First-principles data

With r2SCAN+rVV10, we obtain for a two-dimensional structure of CdBr2 (R-3m, #166) (layer count 1) an electron effective mass of 0.37 mₑ. Calculations on the (100) TlSe-type In0.5Ga0.5Te surface (film 16.5 angstroms in thickness) with PET-OMat-S (machine-learned potential) yield a surface formation energy of 0.11 J/m^2. With HSE12s, we obtain for the (110) V5W4Cr surface (P4/mmm, #123) (film 6.4 angstroms in thickness) a work function Φ of 5.01 eV. Calculations on the Cd_{Nb} defect in L21 NbCo2Al (substituted fraction x = 1/8) with SevenNet-l3i5 (machine-learned potential) yield a substitution energy of 1.45 eV.